DFT results

formula	functional	remark	result
Ti(NH<sub>2</sub>)Br<sub>4</sub>(a) → Ti(NH<sub>2</sub>)Br<sub>3</sub>(a) + Br(a) on TiN(100)-N/Ti	rev-vdW-DF2	-	d<sub>TS</sub>(Ti-Br), breaking bond 3.63 Å; magnitude of the imaginary frequency at the transition state in the rigid-slab approximation 17 cm^-1; q<sub>Bader</sub>(ads) at the TS -1.10 e; zero-point energy correction to the forward activation energy -0.01 eV
TiBr<sub>3</sub>* dissociation to TiBr<sub>2</sub>* + Br* on the (110) face of the γ phase of TiAl, Al-terminated	rev-vdW-DF2	-	d<sub>TS</sub>(Ti-Br), breaking bond 4.32 Å; magnitude of the imaginary frequency at the transition state in the rigid-slab approximation 15 cm^-1; q<sub>Bader</sub>(ads) at the TS -1.14 e; zero-point energy correction to the forward activation energy -0.01 eV
reaction TiBr4* + SiCl3* → TiBr3* + SiBrCl3* on Si/Ti-terminated C54-TiSi2(131) (axes a < b < c)	rev-vdW-DF2	close to its periodic image, so may depend on the cell's size; further bonds break past the saddle	d<sub>TS</sub>(Ti-Br), breaking bond 3.99 Å; length of the forming Br-Si bond in the transition state 3.06 Å; magnitude of the imaginary frequency at the transition state in the rigid-slab approximation 21 cm^-1; q<sub>Bader</sub>(ads) at the TS -1.11 e; zero-point energy correction to the forward activation energy 0.01 eV
reaction TiBr₄* + AlCl₂* → AlBrCl₂* + TiBr₃* on the Al-terminated Al₃Ti(110) surface	rev-vdW-DF2	-	d<sub>TS</sub>(Ti-Br), breaking bond 3.25 Å; length of the forming Br-Al bond in the transition state 2.53 Å; magnitude of the imaginary frequency at the transition state in the rigid-slab approximation 35 cm^-1; q<sub>Bader</sub>(ads) at the TS -2.13 e; zero-point energy correction to the forward activation energy -0.01 eV
Br loss from TiBr<sub>3</sub>* to give TiBr<sub>2</sub>* and Br* on the Si-terminated (210) facet of TiSi (axis convention b < c < a)	rev-vdW-DF2	-	d<sub>TS</sub>(Ti-Br), breaking bond 3.28 Å; magnitude of the imaginary frequency at the transition state in the rigid-slab approximation 47 cm^-1; q<sub>Bader</sub>(ads) at the TS -0.56 e; zero-point energy correction to the forward activation energy -0.01 eV